With r2SCAN, we obtain for La on Ru's site in a stack of amorphous HfO2 between Ru(0001) electrodes (1.0 Å from the electrode's outer plane at interface 1, at a site bonded to 1 Hf + 9 Ru, 10.5×10¹³ per cm²) (remark: one site in one model; the defect moves or rebonds away from this site) a shortest bond length of the La atom, to O of 2.46 angstrom and a charge state of the La atom by Bader charge partitioning of 1.46 e.